Computed values

With r²SCAN, we obtain for a neutral vacancy on the Cd sublattice (site 1 of 3) in rhombohedral cadmium selenide (CdSe) in R3m (42-atom cell) an average displacement of first-nearest-neighbor atoms away from the defect site of -0.176 angstrom and a maximum atomic displacement in the host lattice of 0.185 angstrom.
With HSE, we obtain for cubic Ag₂AuIn in Fm3̄m a near-Fermi-level density of states (DOS, window half-width ≈ 0.4 eV) of 0.225 states/eV per atom.
With GGA-PBEsol, we obtain for Be replacing B (site 2 of 2) in monoclinic Ba₅B₄O₁₀F₂ in C2/c (1 in 8) a net μ_spin per cell of 1 μB and a largest on-site spin moment of 0.400 μB.
Calculations on Rh replacing Co in tetragonal CaCoSi in P4/nmm (1 in 8) with r²SCAN yield a unit-cell parameter a of 3.899 angstrom, a cell length c of 7.556 angstrom, a ⟨dNN⟩ (dopant site, 4-fold coordination) of 2.347 angstrom and a ΔV_atom/V_atom of 0.021 %.
With GGA-PBEsol, we obtain for Mn replacing Cr in rhombohedral Ta₂CrFe₃ in R3̄m (1 in 4) a near-Fermi-level density of states (DOS, window half-width ≈ 0.4 eV) of 1.306 states/eV per atom, a spin polarization near the Fermi level of -8.47 %, a net μ_spin per cell of 4.017 μB and a largest on-site spin moment of 0.468 μB.
Calculations on a freestanding sheet of orthorhombic zirconium tetrafluoride (ZrF₄) in Ccce (2 layers) with r2SCAN+D3(BJ) yield a calculated min. direct gap of 6.296 eV.
Calculations on the (100) surface of InGa4As4Sb in Imm2 (8.3 Å film) with GGA-PBEsol yield a surface energy γ of 0.60 J/m2.
With HSE, we obtain for trigonal Sr₂CaAg₃ (101̄0) in P3̄m1 (13.9 Å film) a near-Fermi-level density of states (DOS, window half-width ≈ 0.2 eV) of 0.685 states/eV per atom.
With HSEsol+SOC, we obtain for Sc2PBi in P63/mmc a calculated VBM–CBM gap of 0.00 eV.
Calculations on neutral interstitial Na in rhombohedral KNa₂Ag₃P₂ in R3̄m (32-atom cell) with LDA yield a calculated maximum gap around the Fermi energy of 0.444 eV and a calculated ε(lowest unoccupied) − ε(highest occupied) of 0.000 eV.
With GGA-PBEsol, we obtain for Sb replacing S in tetragonal AgCuHgSiS₄ in I4̄ (1 in 16) a substitution energy of 1.81 eV.
With WC, we obtain for cubic V₃Mo (110) in Fm3̄m (4.2 Å film) a calculated VBM–CBM gap of 0.00 eV.
Calculations on a neutral vacancy on the Ag sublattice (site 1 of 2) in tetragonal Ag₂MnAlS₄ in I4̄ (32-atom cell, from the pure elements) with MACE-MPA-0 (machine-learned potential) yield an E_f of 0.82 eV.
With LDA, we obtain for InGaAl2S6 in R3 a B0 of 98 GPa.
Calculations on CsCl-type AgCd (110) (7.0 Å film) with GGA-PBEsol yield a surface energy γ of 0.86 J/m2.
With GGA-PBEsol, we obtain for monoclinic Hf₃WC₄ in C2/m a volume per atom of 11.6 Å³/atom.